Computed values

- As5Ta3 (space group Cmcm): MS-B86bl formation energy per atom -0.12 eV/atom